DFT results

At the rev-vdW-DF2//r2SCAN+rVV10 level, the etch step (*Si)2(*SiH)SiH + H2O(g) → (*Si)2(*SiH)Si(OH) + H2(g) (H2O replacing H) on Si(100)-(2×1):H with one H on each dimer atom (1.18 nm^2 surface supercell) (remark: r2SCAN+rVV10 missed its lab check on barriers) shows an activation barrier (from the adsorbed state) of 1.54 eV, a transition-state energy (relative to the separated reactants) of 1.33 eV, a reverse barrier (from the adsorbed products) of 1.97 eV and an overall barrier (largest rise from any state to a later one, desorption included) of 1.54 eV. At the r2SCAN+rVV10 level, the reaction O-SiH2(NHtBu)* + H2O → O-SiH2(OH)* + tBuNH2 (co-reactant's ligand exchange; following O-H* + SiH2(NHtBu)2 → O-SiH2(NHtBu)* + tBuNH2; the grafted Si is bonded to one O of the surface) on hydroxylated (101) surface of α-cristobalite SiO2, 4.9 OH nm⁻², all single silanols (periodic surface cell, 1.63 nm²) (remark: this method missed its lab check on barriers; the saddle covers only part of the step) shows an activation barrier (from the adsorbed state) of 0.52 eV, a transition-state energy (relative to the separated reactants) of -0.25 eV, a reverse barrier (from the adsorbed products) of 0.99 eV and an overall barrier (largest rise from any state to a later one, desorption included) of 0.89 eV.